Simulation summary

UNiOs (No. 74), (011) surface plane by r²SCAN → surface energy 2.23 J/m2
Ti2NbAl (No. 139), (001) surface plane by r²SCAN → surface energy 2.00 J/m2
Na2CuP (Cmcm), (110) surface by r²SCAN → surface energy 0.53 J/m2
perovskite-type LaRh3B, (110) surface plane by r²SCAN → surface energy 1.89 J/m2
NbMo2Al (No. 131), (100) surface plane by r²SCAN → surface energy 2.80 J/m2